Simulation summary

formula	symmetry	system	method	remark	result
amorphous 1:3:2 indium-gallium-zinc oxide	-	Zn atom (bonded to 4 O; 3.10 Å from the defect) at interstitial H (charge -1; as H on metal; nearest metals Ga at 1.6 Å, Zn at 2.3 Å, Zn at 2.4 Å, Ga at 2.7 Å and Zn at 3.1 Å)	r2SCAN	not checked against measurements; a learned potential made the glass; usually not the lowest form at this charge; without the cell's charged background, about 0.2 eV higher per unit of positive charge; with the core hole its sign may differ	Zn 1s binding energy shift in the initial-state approximation, relative to the Zn mean in the pristine film 0.20 eV; initial-state Zn 1s core-level shift (CLS) from the same atom's binding energy in the pristine structure -0.05 eV
the reaction CH3CH(CH3)NCHCH3* → CH3CH(CH3)NCCH3* + H* on Ni/Si-terminated NiSi(010) (axes b < a < c)	-	-	RPBE//rev-vdW-DF2	-	activation barrier relative to the adsorbed reactant 0.79 eV; transition-state energy relative to the gas-phase reactant -0.01 eV
interstitial O in a-InGaZnO₄ at a reduced density of 5.53 g/cm³	-	averaged over sites, Fermi level at E_C, chemical potential from ½O₂	HISS	a learned potential made the glass; not checked against measurements, and a related check on crystals missed	E_f (q = -2) -2.29 eV
Al2O3 on As-terminated GaAs(001)	-	As dangling bond (backed by two Ga) with added Cl (charge 0; 0.5 Å into the GaAs from the interface; nearest its centre are As at 1.5 Å, Cl at 1.5 Å and Ga at 2.4 Å) in a stack	PBEsol on HSE06 geometries	atoms' shifts narrowly missed their lab check; one small model of the interface; the passivant doesn't stay bonded at the defect; the defect has rebonded away from its first site	defect-induced As 3d BE shift in the initial-state approximation (one atom, 1.5 Å from the defect center) 0.21 eV; defect-induced Ga 2p BE shift in the initial-state approximation (one atom, 2.4 Å from the defect center) -0.02 eV; defect-induced O 1s BE shift in the initial-state approximation (one atom, 2.8 Å from the defect center) -0.40 eV; defect-induced Ga 2p BE shift in the initial-state approximation (one atom, 3.0 Å from the defect center) 0.03 eV; defect-induced Al 2p BE shift in the initial-state approximation (one atom, 3.0 Å from the defect center) -0.26 eV; defect-induced Al 2p BE shift in the initial-state approximation (one atom, 3.2 Å from the defect center) -0.11 eV
α-cristobalite SiO₂(101) slab with 4.9 single Si–OH groups per square nanometer of surface	-	reaction O-H* + [Cu(iPr-amd)]2 → O-Cu2(iPr-amd)* + HiPr-amd (first ligand exchange; iPr-amd = N,N'-diisopropylacetamidinato), cell area 1.63 nm²	HSE06-D3(BJ)//r²SCAN+rVV10	-	computed band gap of the thin slab before the reaction step (surface states included) 7.75 eV; vacuum-aligned highest occupied eigenvalue of the initial slab -9.20 eV; lowest unoccupied energy level of the starting slab with respect to vacuum -1.45 eV; computed electronic gap of the thin slab model with its surface states in the TS structure 3.70 eV; computed band gap of the thin slab after the reaction step (surface states included, any gas-phase product removed) 4.44 eV; highest occupied orbital energy E_HOMO of the reacted slab (vacuum level at zero, any gaseous product desorbed) -5.19 eV
Ge(110) with a single hydrogen atom chemisorbed on each first-layer germanium atom	-	etch step (*Ge)(*GeH)2Ge(OH) + HF(g) → (*Ge)(*GeH)GeF(OH) + *GeH2 (HF breaking the Ge-Ge chain bond), cell area 1.36 nm²	HSE06-D3(BJ)//r²SCAN+rVV10	its k-points omit Γ, so the gap may be too wide	computed initial thin-slab band gap including surface states 2.47 eV; pre-reaction highest occupied energy level of the slab with respect to vacuum -5.30 eV; pre-reaction lowest unoccupied energy level of the slab with respect to vacuum -2.83 eV; computed thin-slab bandgap (transition state, surface states included) 2.12 eV; computed band gap of the thin slab with adsorbed products, including surface states 2.41 eV
reactant-side complex (gas-phase insertion, AlH(CH₃)₂ + SiHCl → AlH(SiHClCH₃)(CH₃))	-	multiplicity = 1	ωB97X-D3(BJ)	-	aluminum–carbon distance for the bond that the reaction cleaves 1.94 angstrom; Mayer bond order (MBO) of the Al–C bond cleaved during the reaction 1.11; Al–Si separation for the bond created by the reaction 2.83 angstrom; Mayer bond order for the aluminum–silicon bond established in the course of the reaction 0.24; Si–C separation for the bond created by the reaction 3.97 angstrom; Mayer bond order for the silicon–carbon bond established in the course of the reaction 0.00
bare (001) surface of C54-TiSi₂	-	C atom (bonded to H, 2 C and Hf, and to Ti of the surface) of intact adsorbed HfCp(NMe2)3, surface concentration Γ = 0.64 nm⁻²	PBEsol ΔSCF on r²SCAN+rVV10 geometries	its lab check passed, but had no case like this; the thin slab distorts; the surface is metastable, as it has a lower form; partly dissociated, with a bond stretched by over 18%; at best metastable, as a reacted form is lower	C 1s core-level binding energy relative to E_F (calibrated against one experimental peak) 284.49 eV
unsupported 8-cation-layer (101) slab cleaved from ferroelectric o-Hf₀.₅Zr₀.₅O₂ (Pca21)	-	polar c axis, alternating Hf and Zr planes, 1×2 supercell, 1 OH⁻ adsorbed on the positive surface and 1 H⁺ on the negative surface per 74 Å² cell	r²SCAN+rVV10	not checked against measurements; the bare film is only metastable; sensitive to the arrangement of H	ionisation energy change ΔIE from the bare film (bulk band-edge reference, two-face average) -0.13 eV
pristine (101̄0) face of GaN	-	ordered monolayer of the carboxylic acid C19H38O2 (R-COOH → RCOO* + H*, R = octadecyl, H* on a surface anion), molecular coverage 2.43 nm⁻², 2 per periodic cell	optB88-vdW on rev-vdW-DF2 geometries	not checked against measurements	monolayer formation energy per molecule from the uncoated substrate and the vapor (negative values favorable) -5.45 eV
a-Ga-Zn-O (cation ratio Ga:Zn = 1:1)	-	O atom (bonded to 1 Ga and 2 Zn; 3.80 Å from the defect) at interstitial H (charge +1; as a hydroxyl; nearest metals Zn at 2.4 Å, Zn at 2.4 Å, Zn at 2.6 Å, Ga at 2.7 Å and Zn at 2.7 Å)	LAK on r²SCAN geometries	such values missed their lab check; a learned potential made the glass; includes a lasting rearrangement of the glass	C_Q (e²qQ/h) of ¹⁷O 4.47 MHz
near-interface H-decorated P_Si defect in the polar-face SiO₂/4H-SiC stack	-	3.2 Å deep in 4H-SiC, interface 1, Si-face (0001) 4H-SiC/SiO₂	r2SCAN	one site in one model; a metastable level in HSE06; the passivant doesn't stay bonded at the defect; the same calculation in HSE06 missed its lab check	(+2/+1) charge transition level above the VBM of 4H-SiC 0.82 eV
amorphous SiO2 with one OH group to six Si (modelled as Si36O75H6)	-	reaction Si-OH + CH3OH → Si-OCH3 + H2O of one molecule with one Si-OH bond, at one 1.61 Å bond picked for a low transition state, with the attacked Si bonded to 4 O, and the leaving O to 1 H and 1 Si at an angle of 121° to the bond, in the product	r²SCAN+rVV10	the glass is a bond-switching model	r(Si_attacked–O_molecule) 1.59 angstrom
the third transition state in the aqueous cleavage of the Zr-O bond of Zr(OH)3-OZr(OH)3 (a cluster model of ZrO2) by F⁻	-	1 further explicit water, etchant at 1 mol/L, a path on which the metal first binds the new group; at this point: Zr-O breaks	B3LYP-D4/C-PCM	-	r(Zr–O_leaving) 2.895 angstrom; magnitude of the unstable-mode frequency 116 cm-1
a shorted capacitor of wurtzite Al0.67Sc0.33N (0001) between Mo(110) electrodes	-	8 cation planes thick, ordered alloy with zigzag chains of the rarer cation, bcc Mo strained to fit the film, abrupt single-domain model, with Al in place of all the outermost cations at its top interface, polarized toward the top interface, planes counted from the interface that the polarization points away from	r²SCAN+rVV10	not checked against measurements	out-of-plane component of the cation–anion relative polar displacement for cation layer 1 0.54 angstrom; out-of-plane component of the cation–anion relative polar displacement for cation layer 2 0.51 angstrom; out-of-plane component of the cation–anion relative polar displacement for cation layer 3 0.51 angstrom; out-of-plane component of the cation–anion relative polar displacement for cation layer 4 0.52 angstrom; out-of-plane component of the cation–anion relative polar displacement for cation layer 5 0.52 angstrom; out-of-plane component of the cation–anion relative polar displacement for cation layer 6 0.50 angstrom
MgZnO2 (Pmc21) with Sn on 3.12% of the Zn sites (6.6×10²⁰ cm⁻³)	-	ordered alloy, periodic array of neutral dopants, at the undoped r2SCAN lattice	r2SCAN	not checked against measurements	mean lattice strain Δa/a on cell relaxation 0.260 %; Δa/a₀ on relaxing the cell 0.113 %; free-cell lattice strain along b 0.229 %; fractional change in the c lattice constant if the supercell were relaxed 0.437 %; ratio of linear lattice strain to dopant concentration, ε/N 3.93 Å3; computed energy gap change attributable purely to doping-induced lattice strain -0.030 eV
amorphous In-Ga oxide (In:Ga = 1:2)	-	O atom (neighbours Ga at 1.80 Å (which has 4 O), Ga at 1.86 Å (4 O), In at 2.22 Å (5 O)), defect-free, quenched sample 8	r²SCAN ΔSCF	not checked against measurements; a learned potential made the glass	O 1s BE shift vs. mean O BE of the defect-free film -0.20 eV
surface reaction RuOF₄_ads → RuOF₃_ads + F_ads on Ru(0001) with 11.8 × 10¹⁴ cm⁻² of preadsorbed H	-	supercell area of 1.02 nm²	harmonic transition-state theory on r²SCAN+rVV10//rev-vdW-DF2	the same calculation in rev-vdW-DF2 missed its lab check on clean surfaces' barriers; may be too fast, as any rise to the separated fragments isn't counted	log10 of the rate constant of the forward reaction in s⁻¹ at 200 °C 12.6; log10 of the rate constant of the forward reaction in s⁻¹ at 300 °C 12.7; log10 of the rate constant of the forward reaction in s⁻¹ at 400 °C 12.7; log10 of the reactive sticking probability at 300 °C, assuming no blocking by the layer 0.0
MgO	No. 225	Cd replacing Mg, charge +1, spin 1/2, about D2h symmetry, nucleus: O with 5 Mg at 2.12 to 2.16 Å and 1 Cd at 2.14 Å, with the most spin, mean of 2 alike	r²SCAN on HSE06 geometries	-	¹⁷O quadrupolar coupling constant C_Q -5.05 MHz; Voronoi atomic spin population ρ 0.195 electrons
aqueous conversion of [Ge(C2H4O2)(OH)(H2O)]⁺ (distorted trigonal pyramidal, singlet, ligand bound by 1 carboxyl O, protonated at carboxyl O) to [Ge(C2H4O2)(OH)(H2O)2]⁺ (seesaw, singlet, ligand bound by 1 carboxyl O, protonated at carboxyl O)	-	balanced by liquid water; ligand, in any protonation state: acetate	PBE0-D3(BJ)/SMD//B3LYP-D4 with no outer waters	not checked against measurements	standard Gibbs energy change (ΔG°, 25 °C) 13.1 kJ mol⁻¹
gas-phase formation of Hf(SiHCl₂)I₃ and HI from HfI₄ and SiH₂Cl₂ by silylation	-	-	ωB97M-V//ωB97X-D3(BJ)	-	Eckart tunnelling correction κ for the highest-energy TS at 100 °C 1.1; Eckart tunnelling correction κ for the highest-energy TS at 200 °C 1; Eckart tunnelling correction κ for the highest-energy TS at 300 °C 1; Eckart tunnelling correction κ for the highest-energy TS at 400 °C 1
reaction 2 WOF4(g) + B2H6(g) → W(s) + WO2F2(g) + 2 BF3(g) + 3 H2(g)	-	-	r²SCAN+rVV10//rev-vdW-DF2	this method missed its lab check, putting depositions too far uphill	electronic energy change of the reaction, ΔE -2.81 eV; Gibbs reaction energy at 200 °C, all gases at 1 bar each -4.85 eV; Gibbs reaction energy at 300 °C, all gases at 1 bar each -5.21 eV; Gibbs reaction energy at 400 °C, all gases at 1 bar each -5.58 eV
vtms adsorbed on Al/Cu-terminated η2-CuAl(001) (axes b < c < a)	-	vtms: vinyltrimethylsilane, SiC5H12	detailed balance with unit sticking on r²SCAN+rVV10//rev-vdW-DF2	the same calculation in rev-vdW-DF2 missed its lab check on binding energies	log10 of the desorption rate constant in s⁻¹ at 200 °C 0.7; log10 of the desorption rate constant in s⁻¹ at 300 °C 3.7; log10 of the desorption rate constant in s⁻¹ at 400 °C 5.8
Si–N bond scission in aqueous Si(NH₂)₃-NHSi(CH₃)₃, a molecular model of SiCN, by H2O with the aid of H₃PO₄	-	associative alternative to the lowest reaction path identified, at 1 M etchant with 3 more explicit waters	r²SCAN-D4/SMD//B3LYP-D4	this method missed its lab check; rough, as a constrained structure stands in for a saddle; ωB97M-V's Si-N barriers are far below those from measured etch rates	maximum Gibbs energy rise from the reactants or any minimum to a later transition state at 25 °C 42.7 kJ mol⁻¹